Simulation summary

With MACE-MPA-0 (machine-learned potential), we obtain for tetragonal Ba2HfNbO6 in P4/mmm a lowest optical phonon at the zone centre (negative if imaginary) of 76.13 cm⁻¹.

Calculations on BaMnWSnO6 in F-43m with GGA-PBEsol yield a largest spin moment on one atom of 4.144 μB.